Computed values

formula  symmetry  system  measured  theory  remark  result
Cu2Nb3S6Te  Amm2  -  -  PET-OMAD-S (machine-learned potential)  -  bulk modulus 85 GPa
zincblende zinc(II) selenide  -  -  density = 5.3 g/cm³ (polycrystal, hot-pressed), a = 5.669 Å (zincblende, 298 K)  r2SCAN  -  density 5.266 g/cm³; mean distance to the nearest neighbour 2.454 Å; lattice constant a 5.668 Å; mean distance from the Se site to its 4 nearest neighbours 2.454 Å
rocksalt cadmium(II) oxide  -  pressure: 4 GPa  -  PBE  -  density of states within about 0.2 eV of the Fermi level 0.040 states/eV per atom
LaSi₂TaO₈  #119  -  -  HSE03  -  computed smallest direct gap 4.561 eV
TiMo₃Se₃Te₅  #156  +3% isotropic strain within the (0001) plane  -  optB88-vdW  -  computed band gap 0.00 eV
MgHfO3  Cmce  -  -  LAK  doubtful: it includes the strain energy of another functional's geometry  formation energy -3.47 eV per atom
HgCuAs  #129  pressure: 6 GPa  -  PBE  -  change in volume -6.962 %
ScAu2  P6/mmm  at 3 GPa  -  SevenNet-0 (machine-learned potential)  without LO-TO splitting  highest zone-center phonon frequency 140 cm⁻¹
Cu2InGaO4  P-3m1  -  -  MACE-MPA-0 (machine-learned potential)  -  shear modulus (Hill average) 43.82 GPa; Young's modulus (Hill average) 118.1 GPa; elastic constant C11 176.9 GPa; elastic constant C12 83.62 GPa; elastic constant C13 87.24 GPa; elastic constant C33 336.9 GPa
ordered Si₀.₅Ge₀.₅  #156  -  -  PBEsol  -  volume 21.4 Å³ per atom
In₂GaYN₄  #6  -  -  GW (G0W0@PBE)  -  computed band gap 1.16 eV
PbCdSTe  #160  -  -  revPBE+U  -  hole mass (harmonic mean over directions) 0.459 m_e